crystal	space group	case	theory	remark	highest phonon wavenumber at q = 0 (without LO–TO splitting) [cm⁻¹]
FeCoPd	I4mm, tetragonal	-	EAM (force field)	without LO-TO splitting	259
BaMg2P2	P-3m1	+0.75% biaxial strain in the (0001) plane	PBEsol	without LO-TO splitting	302